Computed values

## [Ce(C$_{10}$H$_{13}$N$_{2}$O$_{8}$)(H$_{2}$O)$_{2}$] in water, distorted dodecahedral, doublet, ligand bound by 2 amine N and 4 carboxyl O, protonated at carboxyl O; ligand, in any protonation state: ethylenediaminetetraacetate
ωB97M-V/SMD//B3LYP-D4 with no outer waters results
partial charge on Ce from IAO population analysis: 1.38 e
intrinsic atomic orbital charge on the ethylenediaminetetraacetate ligand: -1.68 e
average IAO charge per water ligand: 0.15 e
partial charge on the most positive H atom from intrinsic atomic orbital analysis: 0.439 e
integrated spin density on Ce: 1.01